DFT results

crystal & symmetry & system & functional & remark & E$_{surf}$ [J/m^2] \\
\hline
tetragonal Ir$_{4}$Ni$_{5}$ & I4/mmm & (100) slab, film 7.8 angstroms in thickness & r2SCAN & - & 2.98 \\
monoclinic La$_{3}$FeAu & C2/m & (010) slab, film 3.8 angstroms in thickness & WC & doubtful: it includes the strain energy of another functional's geometry & 1.04 \\
rhombohedral CaHgBr$_{2}$ & R$\bar{3}$m & (11$\bar{2}$0) slab, film 10.4 angstroms in thickness & rev-vdW-DF2 & doubtful: it includes the strain energy of another functional's geometry & 0.34 \\
HfCoAs & Pnma & (100) surface, 9.6 Å film & PBEsol & - & 2.32 \\
cubic NaBaHgBi & F$\bar{4}$3m & (110) slab, film 5.7 angstroms in thickness & PET-MAD-S 1.6+D3(BJ) (machine-learned potential) & - & 0.44 \\
tetragonal Ti$_{5}$GaSb$_{2}$ & I4/mcm & (101) slab, film 6.9 angstroms in thickness & r2SCAN & - & 1.68 \\
rhombohedral InAlPSb & R3m & (11$\bar{2}$0) slab, film 6.3 angstroms in thickness & HSE06 & doubtful: it includes the strain energy of another functional's geometry & 0.44 \\
monoclinic Sc$_{5}$AsSe$_{5}$ & C2/m & (100) slab, film 17.1 angstroms in thickness & HSE12s & doubtful: it includes the strain energy of another functional's geometry & 1.32 \\
tetragonal CaAuCuGe$_{2}$ & I$\bar{4}$m2 & (100) slab, film 10.6 angstroms in thickness & HSE03 & doubtful: it includes the strain energy of another functional's geometry & 0.97 \\
hexagonal CoAl$_{3}$ & P6$_{3}$/mmc & (0001) slab, film 15.0 angstroms in thickness & r2SCAN+rVV10 & - & 1.91 \\
trigonal NaIrS$_{2}$ & P$\bar{3}$m1 & (11$\bar{2}$0) slab, film 9.1 angstroms in thickness & SCAN+rVV10 & doubtful: it includes the strain energy of another functional's geometry & 1.38 \\
tetragonal Hf$_{4}$ZnGa & P4/mcc & (101) slab, film 6.1 angstroms in thickness & r2SCAN & - & 1.93 \\
tetragonal V$_{3}$Cr$_{2}$ & I4/mmm & (001) slab, film 14.5 angstroms in thickness & BEEF-vdW & - & 2.74 \\
HPbOI & Pnma & (010) surface, 4.2 Å film & SevenNet-0 (machine-learned potential) & - & 0.13 \\
orthorhombic Ti$_{6}$Co$_{5}$Cu & Immm & (001) slab, film 6.3 angstroms in thickness & r2SCAN & doubtful & 2.25 \\
ScSbSe & P4/nmm & (110) surface, 10.7 Å film & r2SCAN & - & 0.45 \\
tetragonal CaMg$_{4}$Ag$_{2}$ & P4$_{2}$/mnm & (001) slab, film 6.8 angstroms in thickness & LDA & doubtful: it includes the strain energy of another functional's geometry & 1.05 \\
tetragonal TaPd$_{2}$Cu & P4/mmm & (110) slab, film 4.0 angstroms in thickness & LDA & doubtful: it includes the strain energy of another functional's geometry & 2.33 \\
hexagonal Pd$_{6}$Ge$_{2}$S & P$\bar{6}$2m & (10$\bar{1}$0) slab, film 6.0 angstroms in thickness & PET-OMat-S (machine-learned potential) & - & 1.24 \\
orthorhombic Ba$_{2}$CdP$_{2}$ & Cmc2$_{1}$ & (110) slab, film 12.9 angstroms in thickness & LDA & doubtful: it includes the strain energy of another functional's geometry & 0.85 \\
orthorhombic Ca$_{2}$MgPd$_{2}$ & Immm & (010) slab, film 11.7 angstroms in thickness & SCAN+rVV10 & doubtful: it includes the strain energy of another functional's geometry & 1.17 \\
Cr2CoC & Pnma & (010) surface, 9.7 Å film & PBEsol & - & 3.56 \\
orthorhombic MoCoNi$_{2}$ & Cmcm & (001) slab, film 6.2 angstroms in thickness & r2SCAN & - & 2.51 \\
tetragonal Ir$_{5}$Pt & P4/mmm & (110) slab, film 7.7 angstroms in thickness & r2SCAN+SOC & - & 2.92 \\